DFT results

crystal; symmetry; functional; refractive index for 589 nm light polarised at an angle of 35° to the b-axis; n at 589 nm along the indicatrix axis 16° from the crystallographic c axis; 589 nm refractive index along an indicatrix axis inclined at 13° to a
FrS5SiTa; P-1, #2; r2SCAN+rVV10 shifted to the HSE06 gap; 2.61; 2.75; 3.80